Simulation summary

DFT-r2SCAN run on CmVO4 in I41/amd finished: volume = 14.2 Å³/atom
DFT-r2SCAN run on Sr2CoSbO6 in P-1 finished: density = 6.22 g/cm³, cohesive energy = 5.00 eV/atom
DFT-r2SCAN run on Li4MgNi3O8 in R-3m finished: calculated band gap = 0.00 eV
DFT-PBE run on Ca9Al in Cmcm finished: net moment = 0.00 μB/atom
r2SCAN+U run on cobalt metasilicate (CoSiO3) in C2/c finished: density = 4.32 g/cm³, energy above competing phases = 13 meV/atom; vs experiment: CoSiO3 (orthopyroxene, Pbca): density = 4.222 g/cm³
DFT-PBE run on Ti5Te3 in P63/mcm finished: net moment = 0.00 μB/atom
DFT-r2SCAN run on Ca3Cu3ZnAl in Cmc21 finished: net moment = 0.00 μB/atom
DFT-r2SCAN run on NaYSe2 in P2/m finished: net moment = 0.00 μB/atom